Computed values

Within r2SCAN-D4//PBE0-D3(BJ), the gas-phase reaction Zr(OMe)3(OEt) → Zr(OMe)2(OEt) + OMe (remark: not checked against measurements) is found to have a bond dissociation energy at 298 K (as an enthalpy) of 442.7 kJ/mol.
Within ωB97M-V//PBE0-D3(BJ), the gas-phase reaction ZnHF → ZnH + F is found to have a bond dissociation energy at 298 K (as an enthalpy) of 535.4 kJ/mol, a reaction Gibbs energy, ΔrG, at T = 298 K and p = 1 bar of 497 kJ/mol, a reaction Gibbs energy, ΔrG, at T = 500 K and p = 1 bar of 470 kJ/mol and a reaction Gibbs energy, ΔrG, at T = 700 K and p = 1 bar of 444 kJ/mol.
the gas-phase reaction Ir(thd)(cod) → Ir(thd) + cod (cod: 1,5-cyclooctadiene, thd: 2,2,6,6-tetramethyl-3,5-heptanedionato) was studied in ωB97M-V//PBE0-D3(BJ) (remark: not checked against measurements), where its bond dissociation energy at 298 K (as an enthalpy) equals 481.1 kJ/mol, its reaction Gibbs energy, ΔrG, at T = 298 K and p = 1 bar equals 416 kJ/mol, its reaction Gibbs energy, ΔrG, at T = 500 K and p = 1 bar equals 371 kJ/mol and its reaction Gibbs energy, ΔrG, at T = 700 K and p = 1 bar equals 326 kJ/mol.
Within CCSD(T)//PBE0-D3(BJ), the gas-phase reaction Ba(OiPr)2 → Ba(OiPr) + OiPr (remark: not checked against measurements) is found to have a bond dissociation energy at 298 K (as an enthalpy) of 391.6 kJ/mol.
the gas-phase reaction HfF(NMe2)3 → Hf(NMe2)3 + F was studied in PBE0-D3(BJ) (remark: not checked against measurements), where its bond dissociation energy at 298 K (as an enthalpy) equals 663.0 kJ/mol and its reaction entropy at 298 K and 1 bar equals 136 J/(mol K).
Within PBE0-D3(BJ), the gas-phase reaction AsBr → As + Br is found to have a bond dissociation energy at 298 K (as an enthalpy) of 265.1 kJ/mol and a reaction entropy at 298 K and 1 bar of 90 J/(mol K).
Within r2SCAN-D4//PBE0-D3(BJ), the gas-phase reaction Co(allyl)(CO)3 → Co(CO)3 + allyl (remark: not checked against measurements) is found to have a bond dissociation energy at 298 K (as an enthalpy) of 236.2 kJ/mol.
the gas-phase reaction Rh(MeCp)(C4H6) → Rh(C4H6) + MeCp (C4H6: butadiene) was studied in PBE0-D3(BJ) (remark: not checked against measurements), where its bond dissociation energy at 298 K (as an enthalpy) equals 419.0 kJ/mol and its reaction entropy at 298 K and 1 bar equals 220 J/(mol K).
Within ωB97M(2)//PBE0-D3(BJ), the gas-phase reaction As(hmds)3 → As(hmds)2 + hmds (hmds: bis(trimethylsilyl)amido) (remark: not checked against measurements) is found to have a bond dissociation energy at 298 K (as an enthalpy) of 246.8 kJ/mol.
Within r2SCAN-D4//PBE0-D3(BJ), the gas-phase reaction SbEt3 → SbEt2 + Et is found to have a bond dissociation energy at 298 K (as an enthalpy) of 210.2 kJ/mol.
the gas-phase reaction SnCl(NMe2)3 → Sn(NMe2)3 + Cl was studied in PBE0-D3(BJ), where its bond dissociation energy at 298 K (as an enthalpy) equals 361.6 kJ/mol and its reaction entropy at 298 K and 1 bar equals 136 J/(mol K).
Within CCSD(T)//PBE0-D3(BJ), the gas-phase reaction Cr(CO)4 → Cr(CO)3 + CO (remark: a ground state's spin is unsure) is found to have a bond dissociation energy at 298 K (as an enthalpy) of 188.3 kJ/mol.
Within PBE0-D3(BJ), the gas-phase reaction MoO3 → MoO2 + O (remark: not checked against measurements) is found to have a bond dissociation energy at 298 K (as an enthalpy) of 557.2 kJ/mol and a reaction entropy at 298 K and 1 bar of 153 J/(mol K).
Within ωB97M(2)//PBE0-D3(BJ), the gas-phase reaction Ti(OH) → Ti + OH (remark: not checked against measurements; a ground state's spin is unsure) is found to have a bond dissociation energy at 298 K (as an enthalpy) of 429.3 kJ/mol.
the gas-phase reaction BMe2(OEt) → BMe2 + OEt was studied in PBE0-D3(BJ) (remark: not checked against measurements), where its bond dissociation energy at 298 K (as an enthalpy) equals 543.4 kJ/mol and its reaction entropy at 298 K and 1 bar equals 196 J/(mol K).
Within PBE0-D3(BJ), the gas-phase reaction Zr(NMe2)3(OH) → Zr(NMe2)2(OH) + NMe2 (remark: not checked against measurements) is found to have a bond dissociation energy at 298 K (as an enthalpy) of 348.1 kJ/mol and a reaction entropy at 298 K and 1 bar of 170 J/(mol K).